Simulation summary

[MACE-MPA-0 (machine-learned potential)] triclinic In2AlGa3N6 (space group P1, triclinic) (remark: without LO-TO splitting): highest optical phonon frequency at Γ = 675 cm-1
[DFT (r2SCAN)] monoclinic Ag2TiCrS4 (space group P2/m, monoclinic), constrained to the Na2TiCrS4 lattice: lowest Γ-point phonon frequency excluding acoustic modes (imaginary reported as negative) = 13.38 cm-1